Simulation summary

HSE06 at r²SCAN's lattice predicts that B incorporated on the Si sublattice adjacent to a missing Si atom in zincblende SiGe (ordered phase of the alloy, net charge -1, Cs point symmetry) (remark: another spin is lower in r2SCAN) has a mean bond length d_B–Ge from the defect B to its 3 nearest Ge atoms (64-atom host supercell, 1×1×1 k-mesh) of 2.127 Å.